PBE+rVV10L run on ZrSiC₂ (space group R3m, #160), (112̄0) face, t_film = 9.9 Å finished: electron affinity = 2.93 eV
PBE+D3 run on Li₂CdSiO₄ (space group C222₁, #20) (remark: doubtful) finished: hole mass (harmonic mean over directions) = 2.584 m_e
DFT-PBEsol run on TaNbC (space group P3m1, #156) finished: elastic constant C33 = 484.4 GPa, elastic constant C44 = 107.5 GPa, Poisson's ratio (Hill average) = 0.284
r²SCAN+D3(BJ) run on β-LiPb (space group Pm-3m), (110) surface, 14.9 Å film finished: calculated band gap = 0.00 eV
PBEsol+D3(BJ) run on B4 MgO, N dopant on an O site, 4.17% N substitution finished: net spin moment of the cell = 0.998 μB, largest spin moment on one atom = 0.498 μB
DFT-PBEsol run on rutile HfO₂, (0 0 1) face, t_film = 9.6 Å finished: surface energy = 1.89 J/m²
revPBE run on Fe3Pt, (111) film, about 11 Å thick finished: work function = 4.64 eV
optB86b-vdW run on ordered Zr₀.₅Ti₀.₅ (space group P3̄m1, #164), (101̄0) face, t_film = 10.5 Å finished: work function = 4.04 eV